Simulation summary

| Compound | Symmetry | Case | Functional | Remark | Result |
|---|---|---|---|---|---|
| gas-phase dissociation Te(OH)(OEt)⁺ → Te(OH) + OEt⁺ (rearranged) | - | - | ωB97M-V//ωB97X-D3(BJ) | not checked against measurements | dissociation energy at 0 K 0.54 eV |
| freestanding GaS monolayer with one S vacancy | - | - | r²SCAN+rVV10 + spin-orbit coupling | such values missed their lab check | transition level above valence band (0/-1) 2.29 eV; transition level below conduction band (0/-1) 0.52 eV; transition level relative to the vacuum level (0/-1) -4.21 eV; transition level above valence band (-1/-2) 3.10 eV; transition level below conduction band (-1/-2) -0.30 eV; transition level relative to the vacuum level (-1/-2) -3.39 eV |
| gaseous LaCl3(NHMe2) | - | name: trichloro(dimethylamine)lanthanum | r²SCAN-D4//ωB97X-D3(BJ) | not checked against measurements | vertical ionization energy 9.68 eV; adiabatic ionization energy (the cation is in loosely held pieces) 8.51 eV; vertical electron affinity 0.27 eV; adiabatic electron affinity 0.72 eV; anion vertical detachment energy 1.28 eV |
| Ir | Fm-3m | in uniaxial strain normal to (110), lateral lattice held | DFT-r2SCAN | not checked against measurements; approximate; only a few wavevectors were tested | true stress at the first instability (by a soft phonon) 39.9 GPa; engineering tensile strain at the first instability 9.2 % |
| alpha-quartz SiO₂ | P3₂21, No. 154 | N-N pair (NO–NO), charge +1, spin 1/2, about C1 symmetry, nucleus: N with 1 N at 1.38 Å and 2 Si at 1.85 to 1.86 Å, part of the defect, 1.38 Å from the atom with the most spin | r²SCAN on HSE06 geometries | in a test radical the isotropic part was over 25% off the all-electron value | isotropic ¹⁴N hyperfine coupling a 31.3 MHz; axial ¹⁴N hyperfine coupling b (A∥ = a + 2b) 24.6 MHz |
| hydrogenated amorphous silicon-carbon alloy (a-SiC:H) with 42 at.% H (model composition Si₄₀C₄₄H₆₀) | - | reaction Si-H + H2O → Si-OH + H2 of one molecule with one Si-H bond, one 1.48 Å bond taken as typical, bond lengths at the attacked Si: 1.48 Å to H and 1.85, 1.87, 1.89 Å to C, outgoing H attached to 1 Si | transition-state theory on r²SCAN+rVV10 | not checked against measurements; the glass is a bond-switching model; no tunnelling or back reaction | log10 of the prefactor in s⁻¹ (including the zero-point term, 900 °C) 11.9 |
| reaction NiCp(NO)* → Ni(cyclo[CCHCHCHCH])(NO)* + H* on Ni(111) | - | - | harmonic transition-state theory on RPBE//rev-vdW-DF2 | a ligand is bound by another atom than usual | log10 of the backward rate constant in s⁻¹ (300 °C, per site at unit coverages) 5.9 |
| Hf₀.₅Zr₀.₅O₂ in the tetragonal P42/nmc phase | - | on a (011) polar-phase template at 0% epitaxial strain, in its own energetically favored orientation, one Hf₁₆Zr₁₆O₆₄ quasirandom configuration | DFT-PBEsol | not checked against measurements | mean optical permittivity 5.35 |
| Mg-substituted RhAl(110) (one Al replaced in the terminating Al/Rh plane) | - | - | r²SCAN+rVV10 on rescaled rev-vdW-DF2 geometries | the same calculation in rev-vdW-DF2 missed its lab check on pure metals | substitution energy (Mg taken from solid Mg, Al returned to solid Al) 0.58 eV; segregation energy (from the like site 4.3 Å deep, negative if this site is favored) -0.27 eV |
| CHFCHCF₂⁻ formation from gas-phase CF₃CH=CHF by electron attachment with loss of a neutral fluorine atom | - | parent molecule: (E)-1,3,3,3-tetrafluoropropene | PBE0-D3(BJ)//ωB97X-D3(BJ) | not checked against measurements | thermochemical threshold energy at 0 K 4.12 eV |
| B19 MoIr | Pmma | axes b < a < c | RPBE + Boltzmann transport with electron-phonon scattering | the same calculation in r2SCAN missed its lab check | phonon-limited resistivity at 295 K (along a) 11.4 μΩ cm; phonon-limited resistivity at 295 K (along b) 11.6 μΩ cm; phonon-limited resistivity at 295 K (along c) 12.0 μΩ cm; phonon-limited resistivity at 295 K (from the conductivity's mean over directions) 11.7 μΩ cm; electron mean free path at 295 K, as ρλ over the phonon-limited resistivity 6.06 nm |
| the gas-phase dissociative ionization e⁻ + HfCp2(NH2) → HfCp(NH2)⁺ + Cp + 2 e⁻ | - | - | B2GP-PLYP-D3(BJ)//ωB97X-D3(BJ) | not checked against measurements | thermochemical threshold energy at 0 K 10.75 eV |
| Ru(0001) with a quarter monolayer of atomic oxygen adsorbed at hcp hollows in a (2×2) arrangement | - | surface O atom (bonded to 3 Ru, and to Hf of the adsorbate; 0.1 Å above the adsorbate-free surface's top heavy atom) beside intact adsorbed Hf(NMe2)4, adsorbate coverage of 0.99 per nm² | r²SCAN on r²SCAN+rVV10 geometries | - | Bader charge of O (ground state) -1.04 e; Bader charge of O (with the core hole, counting its charge) -0.73 e |
| 180° polarization domain wall on the (010) plane of orthorhombic ZrO₂ (space group No. 29, Pca2_1) | - | with the tetragonal pattern reversed and the polar layers in register, which is locally Pbca, strained across the polar axis by 0% along a and -1.5% along b | r²SCAN+rVV10 | not checked against measurements | calculated band gap (of a single domain, on the supercell's k-mesh) 4.38 eV; calculated band gap (with the walls, on the supercell's k-mesh) 4.34 eV; valence band edge relative to a single domain's -0.01 eV; conduction band edge relative to a single domain's -0.04 eV |
| W(CH₃) adsorbed on the W(110) surface | - | - | rev-vdW-DF2 | - | shortest bond from adsorbate W to surface W 2.51 Å; W-C bond length within the adsorbate 2.13 Å; longest C-H bond length within the adsorbate 1.11 Å |
| Zr substituting for Al at the Σ3 (112)[1-10] symmetric tilt grain boundary in CsCl-type NiAl | - | most stable site, one solute atom per 0.80 nm² | DFT-r2SCAN | - | shortest Zr-Ni distance from the solute 2.54 Å; shortest Zr-Al distance from the solute 2.67 Å; Voronoi volume of the Zr solute 13.4 Å³ |